Calculated properties

gaseous Bi(vinyl), name: vinylbismuth by ωB97X-D3(BJ) → Hirshfeld charge of the bismuth atom 0.15 e, vinyl ligand charge (Hirshfeld) -0.15 e, Hirshfeld spin population on the Bi atom 1.85, Hirshfeld spin population of the vinyl group 0.15
gaseous BiH3, name: bismuth trihydride by ωB97X-D3(BJ) → Hirshfeld charge of the bismuth atom 0.20 e, Hirshfeld charge per H atom -0.07 e